- AuB₂C₂Li in P3̄m1, #164: r2SCAN+rVV10 formation energy 0.0 eV/atom